1. ordered In0.5Al0.5P0.5Sb0.5(11-20) surface (R3m), 10.8 Å film: r2SCAN meta-GGA mean distance to the nearest neighbour 2.470 Å, distance between the film's outermost nuclei 9.295 Å, shortest distance between two atoms 2.302 Å
2. GaAl4AsSb4 (P1): r2SCAN meta-GGA lattice constant a 4.296 Å, lattice constant b 6.062 Å, lattice constant c 11.36 Å, density 4.391 g/cm³, mean distance to the nearest neighbour 2.588 Å, shortest distance between two atoms 2.478 Å
3. ScTaO4(010) surface (P-1), 10.2 Å film: revTPSS electron affinity 1.0 eV
4. In4Ga3As4Sb3 (P1), point defect V_Sb[0] (next to 4 In), 28-atom cell, from the pure elements: PW91 (remark: doubtful: it includes the strain energy of another functional's geometry) formation energy 1.3 eV
5. Co(111) surface (Fm-3m), 4.0 Å film: MEAM (force field) surface energy 2.1 J/m² [measured: Co (Fm-3m): mean surface energy 2.282 J/m² (high temperature, near melting point)]
6. wurtzite GaAs (P63mc), (10-10) surface, 3.5 Å film: DFT (PBEsol) mean distance to the nearest neighbour 2.424 Å, distance between the film's outermost nuclei 1.837 Å, shortest distance between two atoms 2.424 Å
7. CoFe (Pm-3m), (110) surface, 9.9 Å film: DFT (PBEsol) mean distance to the nearest neighbour 2.384 Å, distance between the film's outermost nuclei 7.973 Å, shortest distance between two atoms 2.324 Å
8. Li2Si (R-3m): DFT (PBE) density of states within about 0.4 eV of the Fermi level 0.195 states/eV per atom
9. hexagonal Li3Sb (P63/mmc), (0001) surface, 4.2 Å film: PBE0@PBE ionization potential 3.8 eV [measured: Li3Sb (α, Na3As type, P63/mmc): ionisation energy 3.9 eV (photoemissive threshold)]
10. LiF2H (R-3m): DFT (PBE) lattice constant a 3.042 Å, lattice constant c 13.26 Å [measured: a = 3.003, c = 13.186 Å (CsCl2I type)]
11. ordered In0.5Ga0.5AlO3 (Cm), point defect Cd_Al (6-fold site), 1 in 6: DFT (PBE) net spin moment of the cell 1 μB, largest spin moment on one atom 0.140 μB
12. MgGeN2 (P3m1), (11-20) surface, 6.5 Å film: PBE+D3(BJ) ionization potential 4.9 eV
13. ordered Cd0.4Zn0.6S0.6Se0.4(11-20) surface (R3m), 4.0 Å film: HSE06 hybrid DFT calculated band gap 3.5 eV
14. MnFeP2Te6 (R3), 2D sheet, 2 layers: HSEsol net magnetic moment 0.3 μB per atom
15. Pb3SeTe2(11-20) surface (P-3m1), 9.1 Å film: DFT (PBE) surface energy 0.2 J/m²
16. Cu2Ni3Sn2(001) surface (C2/m), 9.7 Å film: DFT (PBE) surface energy 1.0 J/m²
17. WSiC2 (P63mc), point defect Ga_Si, 25% Ga: r2SCAN meta-GGA density of states within about 0.4 eV of the Fermi level 0.396 states/eV per atom
18. 4H-ZnS (P63mc), (11-20) surface, 5.8 Å film: HSE06@PBE electron affinity 3.3 eV [measured: ZnS (zincblende, F-43m): electron affinity 3.9 eV]
19. ordered W0.5Mo0.5N (Pnnm): PET-OMAD-S (machine-learned potential) lowest optical phonon at the zone centre (negative if imaginary) -150.9 cm⁻¹
20. VAsBr (P3m1), 2D sheet, 2 layers: PBE+D3(BJ) density of states within about 0.2 eV of the Fermi level 0.828 states/eV per atom, spin polarisation near the Fermi level 17.91 %, largest spin moment on one atom 0.657 μB
21. anatase-type ZrO2(001) surface (I41/amd), 10.7 Å film: DFT (PBEsol) mean distance to the nearest neighbour 2.066 Å, distance between the film's outermost nuclei 8.988 Å, shortest distance between two atoms 2.060 Å
22. TiSiC2 (P3m1), point defect P_C (site 6 of 8), 1 in 24: HSE06 hybrid DFT calculated widest gap near the Fermi level 1.084 eV, calculated gap between filled and empty levels 0.035 eV, net spin moment of the cell 1 μB, largest spin moment on one atom 0.240 μB
23. 1T-TiSe2, 2D sheet, 4 layers: DFT (PBE) density of states within about 0.2 eV of the Fermi level 0.300 states/eV per atom
24. IrCuAl2 (Pmmm), point defect Si_Al, under -3% of biaxial strain in the (100) plane, 12.5% Si: DFT (PBE) lattice constant a 2.907 Å, lattice constant b 3.213 Å, lattice constant c 5.851 Å, mean distance from the doped site to its 14 nearest neighbours 2.763 Å, change in volume per atom 1.716 %
25. Pt2Mo-type VNi2 (Immm), under -0.5% of biaxial strain in the (100) plane: WC density of states within about 0.4 eV of the Fermi level 0.857 states/eV per atom
26. gamma TiAl: EAM (force field) volume 17 Å³ per atom
27. ordered Ge0.75Si0.25(11-20) surface (R3m), 7.9 Å film, hydrogen-capped: DFT (PBE) calculated smallest direct gap 1.293 eV
28. ordered SnSSe0.5Te0.5 (P3m1), point defect Sb_Te, under +1% of biaxial strain in the (0001) plane (on the ordered crystal's own axes), 1 in 4: PBE+D3(BJ) substitution energy 0.6 eV
29. NaBiO3 (R-3c): SevenNet-l3i5+D3(BJ) (machine-learned potential) formation energy -1.2 eV per atom
30. HfO2(100) surface (P42/nmc), 10.8 Å film: r2SCAN meta-GGA (remark: doubtful: the cells may differ in a second way, such as a distortion that only some of them made, so their differences needn't come from the stated change) ionization potential 6.1 eV
31. Al3BN4 (Cmc21), point defect Zn_Al (site 2 of 2), 1 in 18: DFT-LDA calculated widest gap near the Fermi level 3.548 eV, calculated gap between filled and empty levels 0.000 eV
32. Pt3NiAl6 (P3m1), point defect Pd_Pt (site 2 of 3), 1 in 9: MACE-MPA-0 (machine-learned potential) substitution energy 0.6 eV